[optB88-vdW] orthorhombic Sc3Ni3LiZn2Al3 (Imm2) (remark: doubtful: it includes the strain energy of another functional's geometry): ΔH_f = -0.51 eV atom⁻¹
[r2SCAN] orthorhombic Co4Pt3Ni(010) slab (Immm), 5.6 Å thick film: calculated band gap = 0.00 eV
[HSE06+D3(BJ)] Mo3S3Se2Te (P1), neutral O interstitial, 36-atom cell, from the pure elements (remark: doubtful: it includes the strain energy of another functional's geometry): E_form = 1.31 eV
[PBEsol] monoclinic Mg2RuCoSb2 (C2/c), neutral V_Co, periodic cell with 24 atoms: average displacement of first-nearest-neighbor atoms away from the defect site = -0.009 angstrom, largest displacement of a host atom = 0.099 angstrom
[PBEsol+DMFT] monoclinic Na2Te3Mo3O16 (C2), neutral V_O (site 6 of 8), periodic cell with 24 atoms: largest long-lived d-shell local moment in the paramagnetic state = 0.894 μ_B, largest instantaneous d-shell moment m_inst = 1.659 μ_B
[r2SCAN] LiSc2NbN4 (Fmm2), neutral Li vacancy, 32-atom cell, from the pure elements: E_form = 3.72 eV
[r2SCAN] In2CrTeO8 (Cmmm), (010) surface, 10.3 Å film: average nearest-neighbor distance = 1.946 angstrom, distance between the top and bottom atomic planes of the slab = 9.387 angstrom, minimum atomic pair distance r_min = 1.829 angstrom
[PBEsol] YMnFeGe2 (I-4m2), (100) surface, 5.8 Å film: density of states N(E) averaged over approximately E_F ± 0.2 eV = 0.829 states/eV per atom, spin polarization near the Fermi level = -9.82 %, largest local spin magnetic moment μ_spin = 2.836 μ_B
[PET-OMat-S (machine-learned potential)] Y3Sb2Te (P-3m1): B_0 = 60 GPa
[HSE06] K2NbSnO6 (Fm-3m), Ga substituting for Sn, 1 in 4: density of states N(E) averaged over approximately E_F ± 0.4 eV = 0.451 states/eV per atom
[r²SCAN+rVV10] trigonal CoNiCu6 (P3m1): net spin moment = 0.27 Bohr magnetons per atom
[HSE06] Ti5NbAl6 (Immm), neutral Al vacancy (next to 4 Al, 1 Nb and 7 Ti), 36-atom cell: density of states N(E) averaged over approximately E_F ± 0.4 eV = 0.548 states/eV per atom